Calculated properties

- orthorhombic Cu₃Sn(100) on top of CsCl-type TbMg(111): r2SCAN+rVV10 interface separation energy 2.27 J/m2, smallest cross-interface atomic separation 2.66 Å, contact potential difference Φ(Cu₃Sn) − Φ(TbMg) 1.96 eV
- BaZrO₃/LaY₀.₇₅Ga₀.₂₅O₃ interface on BaZrO₃(001): a dielectric-dependent hybrid + SOC VBO (BaZrO3 relative to LaY0.75Ga0.25O3) -0.217 eV, theoretical Eg(BaZrO₃) 5.163 eV, theoretical Eg(LaGa₀.₂₅Y₀.₇₅O₃) 6.258 eV
- AlSb₀.₉₃₇₅As₀.₀₆₂₅/InSb₀.₀₆₂₅As₀.₉₃₇₅ interface on GaSb(001): HSE06 + SOC CBO (InSb0.0625As0.9375 relative to AlSb0.9375As0.0625) -1.392 eV, VBO (AlSb0.9375As0.0625 relative to InSb0.0625As0.9375) 0.099 eV, theoretical Eg(AlAs₀.₀₆₂₅Sb₀.₉₃₇₅) 1.502 eV, theoretical Eg(InAs₀.₉₃₇₅Sb₀.₀₆₂₅) 0.208 eV
- a-SiO₂/largely crystalline HfO₂ with a dipole layer of mixed oxide, 75% Eu plus 25% U: r2SCAN with HSE06's opening (remark: a learned potential made the glass; 4f levels left out) theoretical slab energy gap (Ec − Ev) 2.906 eV
- tetragonal CoPt(101) on top of cubic Laves phase YRh₂(111): r2SCAN+rVV10 interface separation energy 3.74 J/m2, smallest cross-interface atomic separation 2.74 Å, contact potential difference Φ(CoPt) − Φ(YRh₂) 1.49 eV
- Hf(0001)/rock salt-structured NaCl(001): r2SCAN+rVV10 (remark: this method failed a lab check: a work of adhesion's change between two substrates) work of interfacial separation per unit area 0.44 J/m2, work of adhesion (limited to the metal's work of cohesion) 0.44 J/m2, contact angle θ 143 °
- P-4m2 InGaAs2(001) [zincblende (100)] on I-42d CdSnAs2(100), fit 4: hybrid DFT (HSE06) (remark: not checked against measurements) VBO (InGaAs₂ relative to CdSnAs₂) -0.05 eV, CBO (InGaAs₂ relative to CdSnAs₂) 0.35 eV
- Zn₀.₄₃₇₅Cd₀.₃₁₂₅Mg₀.₂₅S₀.₁₂₅Te₀.₈₇₅/AlSb interface on GaSb(110): HSE06 + SOC (remark: this method failed a lab check: barrier for electrons) CBO (AlSb relative to Zn₀.₄₃₇₅Cd₀.₃₁₂₅Mg₀.₂₅S₀.₁₂₅Te₀.₈₇₅) 0.253 eV
- I41/amd NbBO4(110) on R-3 MgPdF6(11-20): r2SCAN+rVV10 interface separation energy 0.89 J/m2, smallest cross-interface atomic separation 1.87 Å, potential step due to the interface dipole -0.17 eV
- film of amorphous Ta₀.₈Y₀.₂O₂.₃ on ML WS₂: dielectric-dependent PBE0 (remark: a learned potential made the glass; this method failed its lab check) theoretical insulator band gap 5.570 eV
- Ga₀.₅₆₂₅Al₀.₄₃₇₅N/Ga₀.₁₂₅Al₀.₈₇₅N interface on GaN(0001): HSE06 + SOC (remark: this method failed a lab check: barrier for holes) VBO (Ga0.5625Al0.4375N relative to Ga0.125Al0.875N) 0.190 eV
- Ga₃Cu–amorphous SiO₂ interface: DFT (r2SCAN) (remark: a learned potential made the glass) WF_eff 4.077 eV, Φm of the separated electrode 4.279 eV, unrelaxed work of separation 0.038 J/m2
- Ga₀.₂₅Al₀.₇₅N/Ga₀.₇₅Al₀.₂₅N interface on AlN(0001): HSE06 + SOC CBO (Ga0.75Al0.25N relative to Ga0.25Al0.75N) -0.668 eV, theoretical Eg(Al₀.₇₅Ga₀.₂₅N) 5.042 eV, theoretical Eg(Al₀.₂₅Ga₀.₇₅N) 3.856 eV
- Ca(001)/rock salt-structured ScN(001): r2SCAN+rVV10 with HSE06 band edges barrier height ΦBn -0.52 eV
- body-centered cubic Ta(110) deposited on trigonal Ge₂Sb₂Te₅(0001): r2SCAN+rVV10 with HSE06 band edges (remark: this method failed a lab check: a barrier's change between two metals on one substrate) barrier height ΦBn 0.11 eV, barrier height ΦBp 0.22 eV
- monoclinic MoO₂(010) on top of cubic ZrO₂(111): r2SCAN+rVV10 (remark: this method failed a lab check: work of separation) interface separation energy 0.99 J/m2
- amorphous La0.6Y0.4O1.5 on GaN: DFT (r2SCAN) (remark: a learned potential made the glass) volumetric mass density of the gate dielectric 5.684 g/cm^3, electronic dielectric constant of the gate insulator 4.064
- Al₀.₄₃₇₅Ga₀.₅₆₂₅As₀.₆₂₅P₀.₃₇₅/Ga₀.₈₇₅In₀.₁₂₅As interface on GaAs(110): HSE06 + SOC CBO (Ga0.875In0.125As relative to Al0.4375Ga0.5625As0.625P0.375) -0.413 eV, VBO (Al0.4375Ga0.5625As0.625P0.375 relative to Ga0.875In0.125As) -0.447 eV, theoretical Eg(Al₀.₄₃₇₅Ga₀.₅₆₂₅As₀.₆₂₅P₀.₃₇₅) 1.967 eV, theoretical Eg(In₀.₁₂₅Ga₀.₈₇₅As) 1.108 eV
- R-3m Bi4Se3(0001) on Pnma SrCaSn(001): r2SCAN+rVV10 (remark: this method failed a lab check: work of separation) interface separation energy 1.26 J/m2
- C49 ZrSi₂(010) on top of hexagonal YSi₂(101̄1): r2SCAN+rVV10 interface separation energy 2.42 J/m2, smallest cross-interface atomic separation 2.37 Å, contact potential difference Φ(ZrSi₂) − Φ(YSi₂) 0.21 eV
- P4/mmm TiAl(001) on Fd-3m Ti2C(100): r2SCAN+rVV10 interface separation energy 3.54 J/m2, smallest cross-interface atomic separation 2.13 Å, contact potential difference Φ(TiAl) − Φ(Ti₂C) 0.78 eV
- defect chalcopyrite ZnAl₂Te₄(100) on top of cubic TiNiSn(100): r2SCAN+rVV10 interface separation energy 1.18 J/m2, smallest cross-interface atomic separation 2.45 Å, potential step due to the interface dipole 1.00 eV
- CdI2 on HfSe2: r2SCAN+rVV10 interface binding energy 11.29 meV Å⁻², interlayer distance 3.631 Å, interface dipole barrier -0.091 eV
- C2/m TaSb2(001) on P21/c As2S3(010): r2SCAN+rVV10 smallest cross-interface atomic separation 2.32 Å, potential step due to the interface dipole -1.11 eV
- cubic CoSi(111) on top of tetragonal MgAs₄(100): r2SCAN+rVV10 smallest cross-interface atomic separation 2.21 Å, potential step due to the interface dipole 0.66 eV
- Ti3Rh5 on SiGe(001): DFT (r2SCAN) interfacial energy γ 0.32 J/m2
- TiCu₂Al/In₂AsP(110) Schottky junction: r2SCAN with HSE06 band edges (remark: this method failed its lab check) barrier height ΦBn -0.14 eV, barrier height ΦBp 0.89 eV
- I-42m Cu2HgSiTe4(001) on Pm-3m SrTiO3(100): r2SCAN+rVV10 with HSE06 band edges VBO (Cu₂HgSiTe₄ relative to SrTiO₃) 1.70 eV, CBO (Cu₂HgSiTe₄ relative to SrTiO₃) -0.94 eV
- PtSeS/PtSe₂ heterobilayer: r2SCAN+rVV10 with HSE06 band edges CBO (PtSeS relative to PtSe₂) -0.366 eV
- F-43m AlAs(110) on I-42d CuInS2(110), fit 3: r2SCAN+rVV10 (remark: this method missed its lab check) VBO (AlAs relative to CuInS₂) -0.32 eV, CBO (AlAs relative to CuInS₂) 1.00 eV
- WSeS on PtSe2: r2SCAN+rVV10 interface binding energy 16.03 meV Å⁻², interlayer distance 3.398 Å, interface dipole barrier -0.009 eV
- hexagonal LiPd(101̄1) on top of rhombohedral LiTaO₃(112̄0): r2SCAN+rVV10 smallest cross-interface atomic separation 1.82 Å, potential step due to the interface dipole -0.40 eV